Computed values

compound	case	theory	total Bader charge summed over the adsorbate atoms, net of nuclear charge [e]	ΔWF on adsorption [eV]
SiMeCl3 adsorbed on Ru(0001), with a full layer of H in fcc hollows	associative (non-dissociative) adsorption at 0.99 nm⁻²	r2SCAN+rVV10	-0.02	0.05